Simulation summary

At the DFT (PBEsol) level, K2Li2SnTe4 in Fmm2 (+1.2% biaxial strain in the (001) plane) shows an energy relative to the unstrained structure of 1.161 meV atom⁻¹ and an average in-plane stress (tensile positive) of 0.494 GPa.
At the SG4 level, tetragonal Al6PdCa in P4/mmm (under biaxial strain of -2.4% in the (001) plane) (remark: doubtful) shows an energy relative to the unstrained structure of 6.893 meV atom⁻¹.
At the vdW-DF-cx level, wurtzite ZnS in P63mc (+1% biaxial strain in the (10-10) plane) shows an energy relative to the unstrained structure of 1.790 meV atom⁻¹ and an average in-plane stress (tensile positive) of 1.288 GPa.
At the r²SCAN+D3(BJ)-ATM level, tetragonal SnAg2MgS4 in P-42m (under biaxial strain of -2% in the (001) plane) shows an energy relative to the unstrained structure of 3.086 meV atom⁻¹ and an average in-plane stress (tensile positive) of -1.055 GPa.